Computed values

Within HSE06, Zn substituting for Ag (11-fold site) in Au2Ag7 (P-62m) (1 in 21) is found to have a DOS within ~0.4 eV of EF of 0.216 states/eV per atom.